Computed values

Within r2SCAN+rVV10, amorphous Si0.66Ca0.34O0.526N0.756 (remark: a learned potential made the glass) is found to have an average Z*(Ca) of 2.41 e, an average Z*(N) of -2.34 e, an average Z*(O) of -2.01 e and an average Z*(Si) of 3.05 e.

Within r2SCAN+rVV10, amorphous Ga26Sb20Te54 (remark: a learned potential made the glass) is found to have an average Z*(Ga) of 2.44 e, an average Z*(Sb) of 1.92 e and an average Z*(Te) of -1.91 e.

Within r2SCAN+rVV10, amorphous Si0.75Al0.25O0.732N0.762 (remark: a learned potential made the glass) is found to have an average Z*(Al) of 2.76 e, an average Z*(N) of -2.23 e, an average Z*(O) of -1.91 e and an average Z*(Si) of 3.22 e.

amorphous Zr51Ta34Al15 oxide was studied in r2SCAN+rVV10 (remark: a learned potential made the glass), where its average Z*(Al) equals 3.15 e, its average Z*(O) equals -2.44 e, its average Z*(Ta) equals 5.82 e and its average Z*(Zr) equals 5.19 e.

Within r2SCAN+rVV10, amorphous As32Se39Te29 (remark: a learned potential made the glass) is found to have an average Z*(As) of 1.62 e, an average Z*(Se) of -1.31 e and an average Z*(Te) of -0.01 e.

Within r2SCAN+rVV10, amorphous B0.67Si0.33O1.09N0.383 (remark: a learned potential made the glass) is found to have an average Z*(B) of 2.18 e, an average Z*(N) of -1.94 e, an average Z*(O) of -1.65 e and an average Z*(Si) of 3.30 e.

Within r2SCAN+rVV10, amorphous Ge18As32S50 (at.%) (remark: a learned potential made the glass) is found to have an average Z*(As) of 0.76 e, an average Z*(Ge) of 2.65 e and an average Z*(S) of -1.43 e.

amorphous Al0.55Si0.3La0.15O1.081N0.38 was studied in r2SCAN+rVV10 (remark: a learned potential made the glass), where its average Z*(Al) equals 2.69 e, its average Z*(La) equals 3.98 e, its average Z*(N) equals -2.30 e, its average Z*(O) equals -1.99 e and its average Z*(Si) equals 3.10 e.

Within r2SCAN+rVV10, amorphous (HfO2)0.742(Nb2O5)0.182(Y2O3)0.075 (remark: a learned potential made the glass) is found to have an average Z*(Hf) of 5.13 e, an average Z*(Nb) of 5.76 e, an average Z*(O) of -2.49 e and an average Z*(Y) of 4.03 e.

Within r2SCAN+rVV10, amorphous Ge18Si30Te36Se16 (at.%) (remark: a learned potential made the glass) is found to have an average Z*(Ge) of 1.52 e, an average Z*(Se) of -1.61 e, an average Z*(Si) of 1.40 e and an average Z*(Te) of -1.20 e.

Within r2SCAN+rVV10, amorphous Ta40Al31Hf29 oxide (remark: a learned potential made the glass) is found to have an average Z*(Al) of 3.07 e, an average Z*(Hf) of 5.00 e, an average Z*(O) of -2.29 e and an average Z*(Ta) of 5.80 e.

amorphous (SiO2)0.701(K2O)0.195(P2O5)0.104 was studied in r2SCAN+rVV10 (remark: a learned potential made the glass), where its average Z*(K) equals 1.18 e, its average Z*(O) equals -1.55 e, its average Z*(P) equals 3.22 e and its average Z*(Si) equals 3.08 e.